rhombohedral VS2 (vanadium disulfide) (space group No. 166) (biaxially strained by -0.8% in the (0001) plane) was studied in PBEsol+SOC, where its average DOS within approximately ±0.2 eV of the Fermi level equals 0.715 states/eV per atom and its largest single-site spin moment (m_max) equals 0.001 μ_B.
rhombohedral RbBa2TlI6 (space group No. 146) was studied in GGA-PBEsol, where its GH equals 2.67 GPa, its VRH Young's modulus equals 7.49 GPa, its elastic stiffness c11 equals 18.93 GPa, its elastic stiffness c12 equals 13.97 GPa and its elastic stiffness c13 equals 10.87 GPa.